Calculated properties

Q: What does r²SCAN give for Zr2NiPtCu2In2 (space group P-4m2, No. 115)?
A: The nearest neighbours (Cu–In) is 2.74 Å, the nearest neighbours (Ni–In) is 2.74 Å, the nearest neighbours (Zr–Cu) is 2.76 Å, the nearest neighbours (Zr–Ni) is 2.76 Å and the nearest neighbours (Zr–Pt) is 2.80 Å.

Q: What does r²SCAN give for Ba5In9 (space group Cmcm, No. 63)?
A: The nearest neighbours (In–In) is 3.03 Å and the nearest neighbours (Ba–In) is 3.54 Å.

Task: estimate the r²SCAN result for Ca4Sn3GeN8 (space group R-3m, No. 166).
Answer: nearest neighbours (Ge–N) 2.17 Å, nearest neighbours (Sn–N) 2.23 Å and nearest neighbours (Ca–N) 2.43 Å

Q: What does r²SCAN give for Heusler ScPd2Sn (space group Fm-3m)?
A: The nearest neighbours (Pd–Sn) is 2.83 Å and the nearest neighbours (Sc–Pd) is 2.83 Å.

Q: What does r²SCAN give for V5WMo2 (space group Pbam)?
A: The nearest neighbours (V–Mo) is 2.55 Å, the nearest neighbours (V–V) is 2.55 Å and the nearest neighbours (V–W) is 2.55 Å.

Task: estimate the r2SCAN+rVV10 result for BaSr2GaO (space group P4/mmm, No. 123).
Answer: nearest neighbours (Sr–O) 2.55 Å, nearest neighbours (Ba–O) 2.72 Å and nearest neighbours (Ba–Ga) 3.60 Å

Task: estimate the r²SCAN result for CoNi2Zn4 (space group I4/mmm, No. 139).
Answer: nearest neighbours (Co–Zn) 2.44 Å and nearest neighbours (Ni–Zn) 2.44 Å

Q: What does r²SCAN give for V6Fe7 (space group R-3m)?
A: The nearest neighbours (V–V) is 2.23 Å, the nearest neighbours (Fe–Fe) is 2.34 Å and the nearest neighbours (V–Fe) is 2.61 Å.

Task: estimate the r²SCAN result for VMo2 (space group Cmcm).
Answer: nearest neighbours (V–Mo) 2.65 Å and nearest neighbours (Mo–Mo) 2.68 Å

Task: estimate the r²SCAN result for A-type lutetium oxide (space group P-3m1, No. 164).
Answer: nearest neighbours (Lu–O) 2.14 Å

Task: estimate the r²SCAN result for ScAuIn (space group P-62m).
Answer: nearest neighbours (Au–In) 2.78 Å and nearest neighbours (Sc–Au) 2.97 Å

Task: estimate the r²SCAN result for BaAg2Zn3 (space group Cmcm, No. 63).
Answer: nearest neighbours (Zn–Zn) 2.53 Å, nearest neighbours (Ag–Zn) 2.64 Å and nearest neighbours (Ba–Zn) 3.46 Å